When Ba-substituted polar orthorhombic HfO2 with Ba on 3.12% of cation sites and 1.56% of the O sites vacant to compensate it ((111) layer under equibiaxial strain of -2%, one Hf31BaO63 special quasi-random cell, domain-wall-free switching through Pbcm with oxygen displaced across the cation layers) is calculated with GGA-PBEsol (remark: not checked against measurements), the energy barrier for polarization reversal is 138.3 meV per formula unit, the total energy change on polarization reversal with the dopant configuration frozen is -5.1 meV per formula unit and the spontaneous polarisation along c, taken as half the switched charge is 62.8 μC/cm².
We ran GGA-PBEsol on polar orthorhombic (Pca21) ZrO2 with Si on 6.25% of the cation sites (zero stress, single Zr30Si2O64 SQS, lowest-energy unconstrained switching path found, 32 f.u. reversed) (remark: not checked against measurements; the path passes a structure below both polar states) and found that its energy barrier for polarization reversal is 5.7 meV per formula unit.
We ran r²SCAN+rVV10 on polar orthorhombic (Pca21) HfO2 with Si on 6.25% of the cation sites ((001) layer under equibiaxial strain of +1%, one Hf30Si2O64 special quasi-random cell, domain-wall-free switching through Pbcm with oxygen displaced across the cation layers) (remark: not checked against measurements; the polar phase is strongly distorted) and found that its energy barrier for polarization reversal is 206.7 meV per formula unit, its total energy change on polarization reversal with the dopant configuration frozen is 1.2 meV per formula unit and its spontaneous polarisation along c, taken as half the switched charge is 84.3 μC/cm².
When Lu-substituted polar orthorhombic HfO2 with Lu on 12.5% of cation sites and 3.12% of the O sites vacant to compensate it (zero stress, single Hf28Lu4O62 SQS, lowest-energy unconstrained switching path found, 32 f.u. reversed) is calculated with r²SCAN (remark: not checked against measurements), the energy barrier for polarization reversal is 34.5 meV per formula unit.
When wurtzite-type GaN with ytterbium substituted on 25% of the cation sites (zero stress, single Ga36Yb12N48 SQS, lowest-energy unconstrained switching path found, 48 f.u. reversed) is calculated with HSE06 on r²SCAN+rVV10 geometries (remark: not checked against measurements), the energy barrier for polarization reversal is 75.1 meV per formula unit.
We ran DFT-LDA on polar orthorhombic (Pca21) ZrO2 with Ti on 6.25% of the cation sites ((111) film, εxx = εyy = +1%, single SQS cell (Zr30Ti2O64), lowest unconstrained switching pathway found, 32 f.u. switched) (remark: not checked against measurements) and found that its energy barrier for polarization reversal is 26.4 meV per formula unit.
We ran DFT-LDA on Y-substituted polar orthorhombic ZrO2 with Y on 6.25% of cation sites and 1.56% of the O sites vacant to compensate it (film orientation (001), biaxial strain 0%, one Zr30Y2O63 SQS, switching path: uniform, via tetragonal) (remark: not checked against measurements) and found that its energy barrier for polarization reversal is 27.8 meV per formula unit, its total energy change on polarization reversal with the dopant configuration frozen is 13.0 meV per formula unit and its spontaneous polarisation along c, taken as half the switched charge is 50.2 μC/cm².
We ran HSE06 on r²SCAN+rVV10 geometries on Lu-substituted polar orthorhombic ZrO2 with Lu on 12.5% of cation sites and 3.12% of the O sites vacant to compensate it (zero external stress, one special quasi-random Zr28Lu4O62 cell, domain-wall-free switching with interchange of the spacer and polar layers) (remark: not checked against measurements) and found that its energy barrier for polarization reversal is 28.8 meV per formula unit.
We ran DFT-LDA on Hf0.5Zr0.5O2 (Pca2₁) (film orientation (001), biaxial strain -1%, one Hf16Zr16O64 SQS, switching path: uniform, via tetragonal) (remark: not checked against measurements) and found that its energy barrier for polarization reversal is 58.4 meV per formula unit and its spontaneous polarisation along c, taken as half the switched charge is 59.4 μC/cm².
We ran GGA-PBEsol on wurtzite-type AlN with scandium substituted on 8.33% of the cation sites (uniform switching path through layered-hexagonal, (0001) film, ε_biax = -1%, one quasirandom Al44Sc4N48 cell) (remark: not checked against measurements) and found that its energy barrier for polarization reversal is 418.0 meV per formula unit and its total energy change on polarization reversal with the dopant configuration frozen is 0.0 meV per formula unit.
We ran r²SCAN on polar orthorhombic (Pca21) HfO2 with Zr on 25% of the cation sites, with the dopants filling adjacent cation planes in turn, normal to the polar phase's a axis (stress-free, Hf24Zr8O64 cell, uniform polarization reversal with the polar and spacer layers swapping roles) (remark: not checked against measurements; another path to the same state is lower) and found that its energy barrier for polarization reversal is 67.8 meV per formula unit.
We ran GGA-PBEsol on polar orthorhombic (Pca21) Hf0.5Zr0.5O2 with Ce on 6.25% of the cation sites (film orientation (111), biaxial strain -1%, one Hf15Zr15Ce2O64 SQS, switching path: uniform, via tetragonal) (remark: not checked against measurements) and found that its energy barrier for polarization reversal is 49.7 meV per formula unit, its total energy change on polarization reversal with the dopant configuration frozen is 5.9 meV per formula unit and its spontaneous polarisation along c, taken as half the switched charge is 53.8 μC/cm².
When polar orthorhombic (Pca21) HfO2 with Te on 3.12% of the cation sites (σ = 0, Hf31TeO64 SQS (one configuration), homogeneous P reversal through P4_2/nmc) is calculated with HSE06 on r²SCAN+rVV10 geometries (remark: not checked against measurements), the energy barrier for polarization reversal is 87.1 meV per formula unit.
When Sr-substituted polar orthorhombic Hf0.5Zr0.5O2 with Sr on 3.12% of cation sites and 1.56% of the O sites vacant to compensate it (zero external stress, one special quasi-random Zr16Hf15SrO63 cell, domain-wall-free switching with interchange of the spacer and polar layers) is calculated with r²SCAN (remark: not checked against measurements), the energy barrier for polarization reversal is 55.2 meV per formula unit, the total energy change on polarization reversal with the dopant configuration frozen is 18.3 meV per formula unit and the spontaneous polarisation along c, taken as half the switched charge is 47.1 μC/cm².
We ran r²SCAN on wurtzite-type AlN with gadolinium substituted on 8.33% of the cation sites (uniform switching path through layered-hexagonal, (0001) film, ε_biax = +3%, one quasirandom Al44Gd4N48 cell) (remark: not checked against measurements) and found that its energy barrier for polarization reversal is 233.6 meV per formula unit and its total energy change on polarization reversal with the dopant configuration frozen is 0.7 meV per formula unit.
When wurtzite GaN with zirconium substituted on 12.5% of cation sites and a compensating cation-vacancy concentration of 4.17% of cation sites (zero stress, one Ga40Zr6N48 SQS supercell, coherent switching path through the planar layered-hexagonal structure) is calculated with GGA-PBEsol (remark: not checked against measurements), the energy barrier for polarization reversal is 293.3 meV per formula unit, the total energy change on polarization reversal with the dopant configuration frozen is 2.3 meV per formula unit and the spontaneous polarisation along c, taken as half the switched charge is 120.3 μC/cm².
When Gd,Nb-codoped polar orthorhombic HfO2 (Pca2₁) with 6.25% Gd and 6.25% Nb on the cation sites (zero external stress, one special quasi-random Hf28Gd2Nb2O64 cell, domain-wall-free switching with interchange of the spacer and polar layers) is calculated with r²SCAN+rVV10 (remark: not checked against measurements; another path to the same state is lower), the energy barrier for polarization reversal is 79.6 meV per formula unit.
We ran DFT-LDA on Sr-substituted polar orthorhombic ZrO2 with Sr on 3.12% of cation sites and 1.56% of the O sites vacant to compensate it (zero external stress, one special quasi-random Zr31SrO63 cell, domain-wall-free switching with interchange of the spacer and polar layers) (remark: not checked against measurements) and found that its energy barrier for polarization reversal is 41.0 meV per formula unit, its total energy change on polarization reversal with the dopant configuration frozen is 22.6 meV per formula unit and its spontaneous polarisation along c, taken as half the switched charge is 51.2 μC/cm².
When HfO2 (Pca2₁) ((101) film, 0% biaxial strain, lowest-barrier unconstrained switching path found, 32 f.u.) is calculated with r²SCAN+rVV10 (remark: not checked against measurements), the energy barrier for polarization reversal is 61.2 meV per formula unit.
We ran DFT-LDA on La-substituted polar orthorhombic ZrO2 with La on 6.25% of cation sites and 1.56% of the O sites vacant to compensate it (σ = 0, Zr30La2O63 SQS (one configuration), homogeneous P reversal through P4_2/nmc) (remark: not checked against measurements) and found that its energy barrier for polarization reversal is 37.6 meV per formula unit, its total energy change on polarization reversal with the dopant configuration frozen is 35.3 meV per formula unit and its spontaneous polarisation along c, taken as half the switched charge is 45.3 μC/cm².
We ran GGA-PBEsol on wurtzite ZnO with uncompensated vacancies on 4.17% of the O sites (stress-free, Zn48O46 cell, lowest unconstrained path found for polarization reversal in 48 formula units) (remark: not checked against measurements) and found that its energy barrier for polarization reversal is 56.2 meV per formula unit.
We ran DFT-LDA on polar orthorhombic (Pca21) ZrO2 with Ge on 6.25% of the cation sites ((111) film, εxx = εyy = +2%, single SQS cell (Zr30Ge2O64), lowest unconstrained switching pathway found, 32 f.u. switched) (remark: not checked against measurements; the polar phase is strongly distorted; the path passes a structure below both polar states) and found that its energy barrier for polarization reversal is 2.5 meV per formula unit.
When polar orthorhombic (Pca21) ZrO2 with Ga on 3.12% of the cation sites and F on 1.56% of the anion sites (stress-free, one quasi-random Zr31GaO63F cell, lowest unconstrained path found for polarization reversal in 32 formula units) is calculated with r²SCAN+rVV10 (remark: not checked against measurements), the energy barrier for polarization reversal is 33.3 meV per formula unit.
We ran r²SCAN+rVV10 on polar orthorhombic (Pca21) HfO2 with In on 18.8% of the cation sites and compensating vacancies on 4.69% of the O sites (stress-free, one quasi-random Hf26In6O61 cell, uniform polarization reversal with oxygen crossing the cation planes, through Pbcm) (remark: not checked against measurements) and found that its energy barrier for polarization reversal is 186.5 meV per formula unit, its total energy change on polarization reversal with the dopant configuration frozen is -0.8 meV per formula unit and its spontaneous polarisation along c, taken as half the switched charge is 71.4 μC/cm².